DFT results

Formula  System  Method  Remark  Core-level Hf 4f7/2 binding energy (from the vacuum level of the adsorbate-free surface, calibrated to one measured line) [eV]
fluorinated monoclinic HfO2(001), with 7.6 bridging F per nm²  surface Hf atom (bonded to 5 O and 2 F, and to F of the adsorbate; 1.4 Å below the adsorbate-free surface's top heavy atom) beside intact adsorbed BF3, coverage 0.95 per nm²  r2SCAN ΔSCF on r2SCAN+rVV10 geometries  its lab check passed, but had no case like this; one of several forms of this termination; the surface is metastable, as it has a lower form; its calibration, in a metal, may not carry over; less sure for a transition metal in a compound  23.30